Computed values

formula; symmetry; case; method; lattice constant a [Å]; lattice constant b [Å]; lattice constant c [Å]; mean distance from the doped site to its 4 nearest neighbours [Å]; change in volume per atom [%]
Al4Te2SeS; Pm; Sn incorporated on the Al sublattice (Sn_Al) (site 1 of 4), doped with 25% tin, biaxially strained by +0.5% in the ordered crystal's own (100) plane; PBE; 6.769; 3.997; 9.581; 2.781; 10.10